V_O defect in the interface region of HfSiO4 on Si(001) (HfSiO4 on the top face of Si(001), site bonded to 2 Hf plus 1 Si in the amorphous HfSiO4, 4.0 Å from interface 1) was studied in HISS (remark: one site in one model; includes a wider rearrangement of the stack; a nearby site is lower; a lower state of another sort isn't counted; the defect moves or rebonds away from this site; not converged with the cell's size; a lower structure may be missing; the same calculation in HSE06 missed its lab check), where its thermodynamic transition level ε(+2/+1) relative to the Si valence band maximum equals 0.86 eV.
Within TASK, B-for-Si substitution near the Si4O5N2/Si(001) interface (1.1 Å deep in Si, measured from interface 1) (remark: one site in one model; the same calculation in HSE06 missed its lab check) is found to have a thermodynamic transition level ε(+1/-1) relative to the Si valence band maximum of 0.34 eV.